Calculations on the complex formed by a Nb-for-Hf substitution and a Sr-for-Hf substitution in m-hafnia (charge -2, spin 1/2, about C1 symmetry, nucleus: O with 1 Nb at 2.04 Å and 2 Hf at 2.06 to 2.12 Å, 2.04 Å from the atom with the most spin) with PBEsol on HSE06 geometries (remark: the sign means little, as η is near 1) yield a quadrupole coupling eQVzz/h of ¹⁷O of 1.50 MHz.